Calculated properties

compound	system	theory	remark	O K-edge XAS peak cross-section (1st of 2 peaks) [Mb]	oxygen K-edge photoabsorption cross section at peak 2 of 2 [Mb]
amorphous InGaZnO4 with a low mass density of 5.53 g cm⁻³	O atom (neighbours Zn at 1.88 Å (which has 2 O), Zn at 1.89 Å (4 O), In at 2.14 Å (5 O); 3.3 Å from the defect) at an O vacancy (charge 0; the missing O was bonded to 2 In, 1 Ga and 1 Zn; nearest metals Zn at 1.5 Å, Ga at 1.6 Å, In at 2.3 Å, In at 2.6 Å and Zn at 3.8 Å), 1 eV broadening, energies calibrated against the measured ZnO peak	r2SCAN with half a core hole	not checked against measurements; a learned potential made the glass	1.00	0.60